[optB88-vdW] CaCuIn (P31m), neutral Cu-on-In antisite, 27-atom cell, from the pure elements (remark: doubtful: it includes the strain energy of another functional's geometry): defect formation enthalpy ΔHf = 0.75 eV
[AM05] RhZnSn (#216), Ni_{Zn} center, site fraction 1/8: average DOS within approximately ±0.4 eV of the Fermi level = 0.534 states/eV per atom
[r2SCAN] Ta2Nb2Mn (#139): unit-cell edge length a = 3.173 Å, c = 16.32 Å, mass per unit volume = 12.18 g/cm3, ⟨dNN⟩ = 2.731 Å, separation of the closest pair of atoms = 2.693 Å
[HSE06] Zn4SSe2Te (#160): electron band mass = 0.15 m_e
[EV93] (10-10)-oriented aluminium oxide surface (#194), thickness t = 10.5 Å: electron affinity (EA) = 2.83 eV [experimental value: Al2O3 (phase not stated): electron affinity = 1.35 eV]
[HSEsol] (010)-oriented CaPb4S5 surface (#71), thickness t = 8.8 Å: theoretical smallest valence-to-conduction band gap at the same k-point = 1.714 eV
[r²SCAN+D3(BJ)] MgZnSe2 (#31): hole eff. mass (directional harmonic avg.) = 0.415 m_e
[PBEsol] (100)-oriented CaPtSiGe2 surface (#107), thickness t = 17.4 Å: γ_surf = 0.88 J m⁻²
[HSE06] La2Pt3HfGe4 (#21), As_{Ge} center (site 1 of 3), site fraction 1/12 (remark: doubtful: it includes the strain energy of another functional's geometry): ΔE_sub = 0.11 eV
[PBEsol] Ti4Ga2Sn5Ge (Cm): average volume per atom = 18.6 A^3/atom
[PBEsol+SOC] BaH2O7Br2 (#15), Va_{Br}^{×} center, 24 atoms/cell: total magnetic moment per cell = 1 μ_B, highest spin magnetic moment among all atomic sites = 0.345 μ_B, magnitude of the largest atomic orbital magnetic moment = 0.001 μ_B
[r²SCAN+D3(BJ)] InRhF6 (#12), 2D sheet, 1-layer slab: electron affinity (EA) = 5.45 eV
[PBEsol] Ti2Si (P-62m), (10-10) surface, 5.9 Å film: E_vac − EF = 4.10 eV
[optB88-vdW] Ca2PtPd3Ga4 (#21), Zn_{Ga} center (site 2 of 3), site fraction 1/12: average DOS within approximately ±0.4 eV of the Fermi level = 0.441 states/eV per atom
[HISS] (10-10)-oriented PtNi3 surface (#166), thickness t = 6.8 Å: average DOS within approximately ±0.2 eV of the Fermi level = 0.255 states/eV per atom, near-EF spin polarization = -16.55 %, highest spin magnetic moment among all atomic sites = 0.998 μ_B
[WC] (001)-oriented Hf2TiN2 surface (#12), thickness t = 22.5 Å: theoretical band gap = 0.00 eV
[r2SCAN] Rh3Co (#194), Va_{Rh}^{×} center, 24 atoms/cell: mean outward NN displacement Δr around the defect = -0.033 Å, maximum host-atom displacement = 0.055 Å
[LAK] FeAl2Cd4 (C2/m): magnetization M = 0.29 Bohr magnetons per atom
[PBEsol] Rh3CoGa4 (#123), Va_{Co}^{×} center, 32 atoms/cell: mean outward NN displacement Δr around the defect = -0.060 Å, maximum host-atom displacement = 0.060 Å
[r²SCAN+D3(BJ)+SOC] InBiS (C2/m), sheet, 3 layers: E_vac − E_VBM = 4.47 eV
[r²SCAN+rVV10+SOC] (110)-oriented CaLa2Pd surface (#62), thickness t = 9.0 Å: average DOS within approximately ±0.2 eV of the Fermi level = 1.194 states/eV per atom
[LDA] Ge8S3Te5 (#6): theoretical energy separation between the highest filled and lowest empty states = 0.000 eV
[WC] Hg7Se3Te4 (#8), Va_{Hg}^{×} center (site 1 of 7), 42-site supercell, all Δμ = 0 relative to the elemental phases (remark: doubtful: it includes the strain energy of another functional's geometry): defect formation enthalpy ΔHf = 2.01 eV
[rev-vdW-DF2] Mg3PdCu (Cmcm), (100) surface, 4.5 Å film (remark: doubtful): average DOS within approximately ±0.2 eV of the Fermi level = 0.502 states/eV per atom
[MACE-MPA-0 (machine-learned potential)] MgCd2Se3 (#5) (remark: doubtful: a label or description may not fit the structure that was computed): excess enthalpy over a mechanical mixture of P3121 CdSe and P3121 MgSe = 35.96 meV/atom
[HSE06] Hg2B23P10As10Sb5 (#1), mid pair (remark: doubtful: it includes the strain energy of another functional's geometry): pair binding energy (negative = bound) = -0.807 eV
[r2SCAN] HgZnSSe (#8), Cl_{S} center (next to 1 Hg and 3 Zn), site fraction 1/9 (remark: doubtful): ΔE_sub = 0.48 eV
[MACE-MPA-0 (machine-learned potential)] Ga2AlP2As (#25), O_{i}^{×} center, 24-site supercell, all Δμ = 0 relative to the elemental phases: defect formation enthalpy ΔHf = -1.40 eV
[PBEsol+SOC] (0001)-oriented EuCd2Sb2 surface (#164), thickness t = 14.9 Å: E_vac − EF = 3.75 eV
[r2SCAN] (100)-oriented Sc5AsTe5 surface (#12), thickness t = 18.1 Å: γ_surf = 0.97 J m⁻²
[optPBE-vdW] ScTiSi (#129): average volume per atom = 18.2 A^3/atom
[MS-PBEl] In8P3As5 (#160), Va_{In}^{×} center (site 5 of 8), 48-site supercell, all Δμ = 0 relative to the elemental phases (remark: doubtful: it includes the strain energy of another functional's geometry): defect formation enthalpy ΔHf = 3.49 eV